Calculated properties

PBEsol ΔSCF on r2SCAN+rVV10 geometries run on fluorinated rutile TiO2(110) slab with 5.2 singly coordinated and 5.2 bridge-bonded F atoms per nm² of surface, surface Ti atom (bonded to F and 5 O; 1.8 Å below the surface's top heavy atom; one of 6 alike) (remark: its lab check passed, but had no case like this; one of several forms of this termination; the surface is metastable, as it has a lower form; its calibration, in a metal, may not carry over; less sure for a transition metal in a compound) finished: vacuum-referenced Ti 2p3/2 core-level binding energy calibrated against one experimental peak = 464.83 eV
RPBE ΔSCF on r2SCAN+rVV10 geometries run on bare C54-phase TiSi2(001), surface Ti atom (bonded to 8 Si, and to C of the adsorbate; 0.1 Å above the adsorbate-free surface's top heavy atom) beside intact adsorbed MgCp2, coverage 0.64 per nm² (remark: its lab check passed, but had no case like this; the thin slab distorts; the surface is metastable, as it has a lower form; partly dissociated, with a bond stretched by over 18%; its calibration, in a metal, may not carry over) finished: Ti 2p3/2 binding energy (referenced to the Fermi level, calibrated to one measured line) = 454.05 eV
r2SCAN ΔSCF on r2SCAN+rVV10 geometries run on NH2/NH-terminated β-Si3N4(0001) with 6.0 NH2 nm⁻² and 6.0 NH nm⁻², Ti atom (in C9H21O3Ti; bonded to 3 O, and to N of the surface) of the adsorbed product of the step N-H* + Ti(OiPr)4 → N-Ti(OiPr)3* + iPrOH, coverage 0.67 per nm² (remark: its lab check passed, but had no case like this; its calibration, in a metal, may not carry over; the product may have lower forms; less sure, as electrons probably drifted into a level that the hole pulls down; less sure for a transition metal in a compound) finished: Ti 2p3/2 core-electron binding energy (CEBE) from the adsorbate-free substrate's vacuum level on a scale anchored to one measured line = 460.91 eV
PBEsol ΔSCF on r2SCAN+rVV10 geometries run on TiN(111), with a full layer of O in the places of the next N, and H on one O in three, surface Ti atom (bonded to 3 O, and to 2 O of the adsorbate; 0.9 Å above the adsorbate-free surface's top heavy atom; one of 2 alike) beside intact adsorbed RuO4, coverage 1.08 per nm² (remark: its lab check passed, but had no case like this; an idealized termination; partly dissociated, with a bond stretched by over 18%; its calibration, in a metal, may not carry over; a bond of the surface opens) finished: Ti 2p3/2 binding energy (referenced to the Fermi level, calibrated to one measured line) = 455.67 eV
r2SCAN ΔSCF run on TiN(111)/m-HfO2(001)/TiN(111) stack, Ti atom (bonded to 3 N at 2.04 to 2.07 Å and 1 Hf at 2.87 Å; in the electrode's outer plane) in a stack (remark: atoms' shifts narrowly missed their lab check; one small model of the interface) finished: Ti 2p3/2 binding energy relative to the Fermi level, calibrated to one measured line = 454.09 eV, Ti 2p binding energy shift relative to the average peak position in the electrode interior = -1.11 eV
LAK ΔSCF on r2SCAN geometries run on monoclinic ZrO2(010) between TiN(001) electrodes, Ti atom (bonded to 5 N at 2.01 to 2.13 Å; in the electrode's outer plane) in a stack (remark: atoms' shifts narrowly missed their lab check; one small model of the interface; the stack has a lower, rebuilt form; the stack's own moments are left out) finished: Ti 2p3/2 binding energy relative to the Fermi level, calibrated to one measured line = 454.99 eV, Ti 2p binding energy shift relative to the average peak position in the electrode interior = 0.00 eV
r2SCAN ΔSCF on r2SCAN+rVV10 geometries run on bare RuAl(110), Ti atom (bonded to 4 O, and to Ru of the surface) of intact adsorbed Ti(OMe)4, coverage 1.00 per nm² (remark: its lab check passed, but had no case like this; its calibration, in a metal, may not carry over; less sure for a transition metal in a compound) finished: Ti 2p3/2 binding energy (referenced to the Fermi level, calibrated to one measured line) = 455.19 eV
HSE06 ΔSCF on r2SCAN+rVV10 geometries run on amorphous HfO2 with 6.7 OH groups/nm², Ti atom (bonded to 4 Cl, and to O of the surface) of intact adsorbed TiCl4, coverage 0.84 per nm² (remark: its lab check passed, but had no case like this; one small patch, and a learned potential made the glass; its calibration, in a metal, may not carry over; a bond of the surface opens; less sure for a transition metal in a compound) finished: Ti 2p3/2 core-electron binding energy (CEBE) from the adsorbate-free substrate's vacuum level on a scale anchored to one measured line = 462.09 eV
PBEsol ΔSCF on r2SCAN geometries run on TiN(001)/a-Ta2O5/TiN(001) (+5.2 O/nm²), Ti atom (bonded to 5 N at 1.94 to 2.13 Å; in the electrode's outer plane) in a stack (remark: atoms' shifts narrowly missed their lab check; one small model of the interface) finished: Ti 2p3/2 binding energy relative to the Fermi level, calibrated to one measured line = 455.79 eV, Ti 2p binding energy shift relative to the average peak position in the electrode interior = 0.29 eV, initial-state component of the titanium 2p chemical shift from the mean peak position inside the electrode = 0.23 eV, Ti 2p BE shift due to final-state effects, relative to the mean BE inside the electrode = 0.06 eV
PBEsol ΔSCF on r2SCAN geometries run on TiN(001)/a-Al2O3/TiN(001) (+5.2 O/nm²), Ti atom (bonded to 1 O at 1.80 Å and 5 N at 2.08 to 2.27 Å; in the electrode's outer plane) in a stack (remark: atoms' shifts narrowly missed their lab check; one small model of the interface; the stack has a lower, rebuilt form) finished: Ti 2p3/2 binding energy relative to the Fermi level, calibrated to one measured line = 456.26 eV, Ti 2p binding energy shift relative to the average peak position in the electrode interior = 0.78 eV, initial-state component of the titanium 2p chemical shift from the mean peak position inside the electrode = 0.48 eV, Ti 2p BE shift due to final-state effects, relative to the mean BE inside the electrode = 0.30 eV
PBEsol ΔSCF on r2SCAN+rVV10 geometries run on O-covered Mo(110) (0.50 ML, threefold sites, 2×1), Ti atom (in Cl3Ti; bonded to 3 Cl, and to 2 O of the surface) of the adsorbed product of the step TiCl4 → TiCl3* + Cl*, coverage 0.89 per nm² (remark: its lab check passed, but had no case like this; its calibration, in a metal, may not carry over; the product may have lower forms; less sure for a transition metal in a compound) finished: Ti 2p3/2 binding energy (referenced to the Fermi level, calibrated to one measured line) = 455.54 eV
r2SCAN ΔSCF run on TiN(111)/orthorhombic Hf0.5Zr0.5O2/TiN(111) stack with 5.6 additional O atoms per nm², Ti atom (bonded to 3 N at 2.08 to 2.12 Å, 1 H at 2.14 Å and 3 O at 2.20 to 2.44 Å; bonded to the added H; in the electrode's outer plane that the polarization points away from) at interstitial H (2.2 Å into the orthorhombic Hf0.5Zr0.5O2 from the electrode's outer plane that the polarization points away from) in a stack (remark: atoms' shifts narrowly missed their lab check; one small model of the interface; the oxide has a head-to-head domain wall) finished: Ti 2p3/2 binding energy relative to the Fermi level, calibrated to one measured line = 455.14 eV, Ti 2p XPS peak shift on the binding-energy scale, measured from the mean position inside the defect-free electrode = -0.01 eV
PBEsol ΔSCF on r2SCAN+rVV10 geometries run on clean Ru(0001), Ti atom (in C4H12N2Ti; bonded to 2 N, and to 4 Ru of the surface) of the adsorbed product of the step Ti(NMe2)3* → Ti(NMe2)2* + NMe2* (earlier: Ti(NMe2)4 dissociates at its bond to NMe2), coverage 0.99 per nm² (remark: its lab check passed, but had no case like this; its calibration, in a metal, may not carry over; the product may have lower forms; less sure for a transition metal in a compound) finished: Ti 2p3/2 binding energy (referenced to the Fermi level, calibrated to one measured line) = 454.20 eV
r2SCAN ΔSCF on r2SCAN+rVV10 geometries run on bare MgO(100) surface, Ti atom (bonded to 4 N, and to O of the surface) of intact adsorbed Ti(NMe2)4, coverage 0.71 per nm² (remark: its lab check passed, but had no case like this; its calibration, in a metal, may not carry over; less sure for a transition metal in a compound) finished: Ti 2p3/2 core-electron binding energy (CEBE) from the adsorbate-free substrate's vacuum level on a scale anchored to one measured line = 460.69 eV
HSE06 ΔSCF on r2SCAN+rVV10 geometries run on gaseous titanium tetrabromide (TiBr4), Ti atom (bonded to 4 Br), isolated molecule (remark: its calibration, in a metal, may not carry over; less sure for a transition metal in a compound) finished: vacuum-referenced Ti 2p3/2 core-level binding energy calibrated against one experimental peak = 464.09 eV
PBEsol ΔSCF on r2SCAN+rVV10 geometries run on gaseous tetraethoxotitanium (Ti(OEt)4), Ti atom (bonded to 4 O), isolated molecule (remark: its calibration, in a metal, may not carry over; less sure for a transition metal in a compound) finished: vacuum-referenced Ti 2p3/2 core-level binding energy calibrated against one experimental peak = 462.12 eV